Simulation summary

DFT-PBEsol gives antipolar orthorhombic (Pbca) Hf0.5Zr0.5O2 (clamped to the polar phase's (001) plane at +1% biaxial strain, in its own lowest orientation, one quasi-random Hf16Zr16O64 cell) (remark: not checked against measurements) a smallest pseudocubic lattice constant of 4.969 Å, an intermediate axis length of the pseudocubic unit cell of 5.085 Å and a long-axis lattice parameter of the pseudocubic cell of 5.295 Å.

DFT-HSE06 predicts that zincblende silicon carbide has a diagonal element of the isotropic on-site force-constant matrix of Si of 27.0 eV/Å².

DFT-HSE06 gives Ca₃Al₂Si₂ [Immm] (structure optimized with r2SCAN, axes chosen so that c > b > a) an average carrier speed at the Fermi level of 6.04 ×10⁵ m/s.

RPBE + Boltzmann transport predicts that ScGe2 [Cmcm] (remark: the same calculation in r2SCAN missed its lab check) has an EMFP at 295 K, ∥ a (ρλ product / phonon-limited resistivity) of 6.48 nm, a λ_b at 295 K, electron mean free path from (ρλ)_b/ρ_ph,b of 6.10 nm, an electron mean free path in the c direction at 295 K, as the ρλ product over the electron-phonon resistivity of 6.92 nm, an electron mean free path along [100], weighted by contribution to the current, at 295 K of 6.91 nm, a λ_e along b (current-weighted, T = 295 K) of 6.64 nm and a current-weighted electron MFP along c at 295 K of 7.25 nm.

ωB97M-V//ωB97X-D3(BJ) gives gaseous Ir(NO) (name: nitrosyliridium) a weight of Ir-centered 6s orbitals in the relaxed anion's excess-electron orbital of 39 %, a weight of Ir-centered 5d orbitals in the relaxed anion's excess-electron orbital of 18 %, a weight of N-centered 2s orbitals in the relaxed anion's excess-electron orbital of 9 %, a weight of N-centered 2p orbitals in the relaxed anion's excess-electron orbital of 6 %, a weight of O-centered 2p orbitals in the relaxed anion's excess-electron orbital of 4 % and a contribution from outside the free atoms' occupied shells to the extra electron's orbital in the optimised anion of 24 %.

ωB97M-V//r2SCAN+rVV10 predicts that GeCl₄ on the bare p(2×2)-reconstructed Si(100) surface with buckled dimers (intact molecule, surface coverage 0.85 nm^-2) (remark: the same calculation in r2SCAN+rVV10 missed its lab check; at best metastable, as a reacted form is lower in r2SCAN+rVV10) has an adsorption energy (negative if bound) of -0.59 eV.

RPBE//r2SCAN+rVV10 gives the etch reaction NiCl2(s) + CO(g) → NiCl2(CO)(g) of NiCl₂ in its bulk form [R-3m] (remark: only r2SCAN+rVV10 has a lab check's verdict; another spin state is close in energy) a ΔE_rxn per atom removed (overall reaction) of 0.24 eV.

r2SCAN ΔSCF on r2SCAN+rVV10 geometries gives a surface O atom (bonded to 5 Al; 2.1 Å below the adsorbate-free surface's top heavy atom) beside reacted trisilylamine (split into H8NSi3 (on Al and O) and H (on Al)) on bare α-Al2O3(0001) (coverage 0.73 per nm²) (remark: its lab check passed, but had no case like this; other products may be lower) an O 1s binding energy (referenced to the vacuum level of the adsorbate-free surface, calibrated to one measured line) of 535.85 eV, an O 1s CLS relative to the substrate component of 0.51 eV, an O 1s CLS in the initial-state approximation, relative to the substrate peak of 0.60 eV and a core-hole screening contribution to the O 1s BE shift relative to the substrate signal of -0.09 eV.